{"formula": "GeSiO4", "sg": "Cmmm", "case": "-1.2% uniaxial strain along [100]", "xc": "GW (G0W0@PBE)", "calculated band gap [eV]": 5.13}
{"formula": "hexagonal C3NNb4", "sg": "P-6m2", "xc": "r2SCAN", "calculated band gap [eV]": 0.00}
{"formula": "Pd8In2Se", "sg": "P4/mmm", "xc": "PBE", "calculated band gap [eV]": 0.00}
{"formula": "rhombohedral Ge3N8Si3", "sg": "R3", "case": "-2.4% strain applied along the [0001] axis", "xc": "PBE+D3", "calculated band gap [eV]": 3.11}